First-principles data

r2SCAN predicts that the point defect V_{Al}⁰ (12-fold site) in G-phase Al16Ni7Ti6 (29-atom supercell) has an average outward displacement of the defect's nearest neighbors of -0.039 Å and a greatest distance moved by any host atom of 0.112 Å.